A neutral Li-site vacancy (V_Li) in LiSr₄Mg in I422, No. 97 (24-atom cell, μ_i = μ_i(pure element)) was studied in PET-MAD-S 1.6 (machine-learned potential), where its defect formation energy equals 0.4 eV.